Calculations on MgScAg2 (No. 123) with revTPSS (remark: doubtful: it includes the strain energy of another functional's geometry) yield a formation energy referenced to the Pm-3m phases of ScAg and MgAg of 49.62 meV atom⁻¹.